{"compound": "hydroxylated α-Al2O3(1-102), with 4.1 terminal OH and 4.1 bridging OH per nm², after adsorbing 3.3 HCl per nm²", "system": "1.22 nm² surface cell", "method": "r²SCAN+rVV10", "remark": "from a provisional projection; the starting surface has a lower form", "mean Cl-Al ICOHP (added Cl bonded to 1 Al) [eV]": -5.14, "mean Cl-Al bond order ICOBI (added Cl bonded to 1 Al)": 0.55}